Simulation summary

formula	symmetry	case	method	result
cubic antiperovskite Ca3BiN	-	-	G0W0 from r2SCAN	theoretical G₀W₀ gap 1.39 eV
ScMoB2 (001) surface	Amm2	-	r²SCAN	γ_surf 2.14 J m⁻²
WAlSi	P3212	(10-10) surface	DFT-LDA	γ_surf 2.53 J m⁻²
La2Co	C2/m	(10-1) surface, no spin	r²SCAN	γ_surf 0.70 J m⁻²
YAg16Ga8Al7Se32	I-4	-	HSEsol	V/N 24.4 Å³/atom
NiSb15Si16Te48 (0001) surface	R3	-	r2SCAN+rVV10	γ_surf 0.15 J m⁻²
MoIn31P32	P-43m	-	r2SCAN+rVV10	ΔE_f -0.32 eV/atom
CaBi2Se4	R-3m	-	r2SCAN+rVV10	theoretical direct band gap 1.07 eV